First-principles data

Formula & Symmetry & Theory & Result \\
\hline
RhSiTe$_3$ & R$\bar{3}$ & r²SCAN+rVV10 & bulk modulus K 37 GPa \\
Ni$_3$Zn$_4$ & P6$_3$/m & r2SCAN & bulk modulus K 151 GPa \\
Sc4SeS4 & C2/m & r2SCAN & Re(ε) at 633 nm 2.1; Im(ε) at 633 nm 1.8 \\
Sc$_3$Cu$_2$Ag$_3$ & P$\bar{6}$2m & r2SCAN & unscreened intraband plasma energy 3.18 eV; minimum principal-axis bare plasma energy ħω_p,min 2.80 eV; lowest bulk plasmon energy 10.88 eV; −Re(ε)/Im(ε) at a wavelength of 633 nm 0.30; solar absorptance of an opaque sample 38 %; fraction of daylight transmitted by a 10-nm-thick film 32 % \\